| Crystal | Case | Method | IAO-derived charge on the molybdenum atom [e] | Summed intrinsic-atomic-orbital charge over the acetate ligand [e] | ⟨q_IAO⟩ of the H₂O ligands [e] | Mean IAO fragment charge per hydroxido ligand [e] | q_IAO(most positive H) [e] | Atomic spin population of molybdenum |
|---|---|---|---|---|---|---|---|---|
| water-solvated [Mo(C2H3O2)(OH)3(H2O)2] complex | distorted octahedral, triplet, ligand bound by 1 carboxyl O; ligand, in any protonation state: acetate | ωB97M-V/SMD//B3LYP-D4 with no outer waters | 1.69 | -0.60 | 0.16 | -0.47 | 0.443 | 1.90 |